DFT results

Formula, Symmetry, System, Theory, Remark, Largest spin moment on one atom [μB]
MnZn2N3, Cmc21, "(100) surface, 9.4 Å film", r2SCAN+rVV10, not the ground state, 1.724
cubic ceric oxide, -, "C replacing O, 1 out of 32", GGA-PBEsol, doubtful, 1.062
(100)-oriented Co3Al2B2 surface, "Cmmm, no. 65", thickness t = 5.8 Å, r2SCAN meta-GGA, -, 1.659
H2CuSe2O6, "P21/c, no. 14", -, r2SCAN meta-GGA, not the ground state, 0.701
CaFeSbO5, "C2/c, no. 15", -, GGA-PBEsol, -, 3.634
strontium oxyorthosilicate, "P4/ncc, no. 130", "Ir replacing Sr (6-fold site), 1 out of 12", r2SCAN meta-GGA, "doubtful: differences from other cells or methods may come from unequal k-meshes, smearings or other settings", 0.625
ScCoCuIn, F-43m, -, N12, doubtful, 0.129
Ti2GaN, -, "slab model of the (11-20) surface, film thickness ~9 Å, plane indexed on the ordered lattice, Fe replacing the outermost Ti atoms", HSEsol, -, 2.742
BaSr2FeO5, -, "slab model of the (010) surface, with a thickness of about 12 Å, orientation given in the ordered crystal's own axes", HSE12, -, 4.001
Zn2Cr3GaSe8, "R-3m, no. 166", -, DFT-LDA, not the ground state, 3.277
ordered MoS0.6Se1.4, "Cm, no. 8", "neutral Mo vacancy defect (site 5 of 5), supercell of 45 atoms", DFT-LDA, -, 0.000
Ca2VO3, "C2/m, no. 12", -, GGA-PBEsol, -, 2.072